Computed values

formula; theory; remark; result
Si–Al–Zr–O–N glass (24.3 at.% Si, 13 at.% Al, 3.2 at.% Zr, 29.1 at.% O and 30.3 at.% N); r2SCAN+rVV10; "a learned potential made the glass; this method failed its lab check; its conductivities tend to be low"; κAF at 600 K 1.47 W m⁻¹ K⁻¹
GeS glass (atomic ratio Ge:S = 22:78); r2SCAN+rVV10; "a learned potential made the glass; this method failed its lab check; its conductivities tend to be low"; "κAF at 100 K 0.135 W m⁻¹ K⁻¹; κAF at 150 K 0.151 W m⁻¹ K⁻¹; κAF at 200 K 0.159 W m⁻¹ K⁻¹; κAF at 250 K 0.164 W m⁻¹ K⁻¹; κAF at 400 K 0.170 W m⁻¹ K⁻¹; κAF at 500 K 0.171 W m⁻¹ K⁻¹"
GeSbTe glass (atomic ratio Ge:Sb:Te = 32:15:53); r2SCAN+rVV10; "a learned potential made the glass; this method failed its lab check; its conductivities tend to be low"; κAF at 600 K 0.168 W m⁻¹ K⁻¹
amorphous Sn69Si23In8 oxide; r2SCAN+rVV10; "a learned potential made the glass; this method failed its lab check; its conductivities tend to be low"; κAF at 600 K 0.736 W m⁻¹ K⁻¹
amorphous Ge46Sb19As5Te30; r2SCAN+rVV10; "a learned potential made the glass; this method failed its lab check; its conductivities tend to be low"; "κAF at 100 K 0.157 W m⁻¹ K⁻¹; κAF at 150 K 0.165 W m⁻¹ K⁻¹; κAF at 200 K 0.169 W m⁻¹ K⁻¹; κAF at 250 K 0.170 W m⁻¹ K⁻¹; κAF at 400 K 0.172 W m⁻¹ K⁻¹; κAF at 500 K 0.173 W m⁻¹ K⁻¹"
Si–K–Ti–O glass (28.9 at.% Si, 4.6 at.% K, 2.1 at.% Ti and 64.3 at.% O); r2SCAN+rVV10; "a learned potential made the glass; the cells have voids; this method failed its lab check; its conductivities tend to be low"; "κAF at 100 K 0.423 W m⁻¹ K⁻¹; κAF at 150 K 0.579 W m⁻¹ K⁻¹; κAF at 200 K 0.686 W m⁻¹ K⁻¹; κAF at 250 K 0.764 W m⁻¹ K⁻¹; κAF at 400 K 0.903 W m⁻¹ K⁻¹; κAF at 500 K 0.955 W m⁻¹ K⁻¹"
Si–B–O–N glass (39.3 at.% Si, 3.4 at.% B, 4.6 at.% O and 52.7 at.% N); r2SCAN+rVV10; "a learned potential made the glass; this method failed its lab check; its conductivities tend to be low"; κAF at 600 K 1.83 W m⁻¹ K⁻¹
amorphous Si36Al35Ti22P7 oxide; r2SCAN+rVV10; "a learned potential made the glass; this method failed its lab check; its conductivities tend to be low"; κAF at 600 K 1.14 W m⁻¹ K⁻¹